First-principles data

We ran r2SCAN+U on magnesium cadmium manganese fluoride (MgCdMnF₆) [P3̄1c, no. 163] and found that its shortest Mg–F distance is 1.99 Å, its shortest Mn–F distance is 2.15 Å and its shortest Cd–F distance is 2.23 Å. We ran r²SCAN on Pd₅Pt intermetallic [Cmmm, no. 65] and found that its distance between nearest palladium atoms is 2.76 Å and its shortest Pd–Pt distance is 2.76 Å.